{"formula": "monoclinic C5H9Cl4FeN2", "sg": "P21", "xc": "r2SCAN+rVV10", "formation energy per atom [eV/atom]": -0.41}
{"formula": "B2 MgAu", "xc": "r2SCAN", "remark": "metallic, and in good metals electrons carry most of the heat", "κ_el at room temperature from the Wiedemann–Franz relation [W m-1 K-1]": 130, "Pugh's ratio B/G": 2.77, "longitudinal sound velocity [km s⁻¹]": 3.61, "sound velocity v_T (shear mode) [km s⁻¹]": 1.78, "v_m [km s⁻¹]": 2.00, "T_Debye [K]": 229, "minimum lattice thermal conductivity κ_min [W m-1 K-1]": 0.59}
{"formula": "Mg8Pd2Zn", "sg": "C2/m", "xc": "r2SCAN", "density of states at the Fermi energy [per eV per atom]": 0.31}
{"formula": "β-RbMnCl3·2H2O", "xc": "r2SCAN+U", "formation energy per atom [eV/atom]": -1.47}